| compound | space group | functional | intrinsic spin Hall conductivity calculated with r²SCAN [ħ/e S/cm] | unconventional spin Hall conductivity (r²SCAN, spin polarisation along the spin flow) [ħ/e S/cm] |
|---|---|---|---|---|
| Ta6C3N | R-3 | r2SCAN, intrinsic part, bands filled at 300 K | -766 | 292 |